formula & space group & theory & G [GPa] & Young's modulus of elasticity [GPa] \\
\hline
GaSc3C & No. 221 & DFT-r2SCAN & 94 & 218 \\